| compound | system | method | Pt 6s contribution to the orbital from which the electron is removed in vertical ionisation [%] | Pt 5d contribution to the orbital from which the electron is removed in vertical ionisation [%] | O 2p contribution to the orbital from which the electron is removed in vertical ionisation [%] | √⟨r²⟩ of the orbital emptied upon vertical ionization [Å] |
|---|---|---|---|---|---|---|
| gaseous PtO | name: platinum monoxide | ωB97M-V//ωB97X-D3(BJ) | 49 | 35 | 13 | 1.4 |